First-principles data

crystal, symmetry, system, functional, mean NN distance [angstrom], shortest Nb–neighbor distance in the first coordination shell [angstrom], maximum distance from Nb to its first-shell neighbors [angstrom]
Nb₃B₄, Immm, "(010) plane strained biaxially by +2.4%, remaining dimensions unchanged", r2SCAN, 2.106, 2.397, 2.653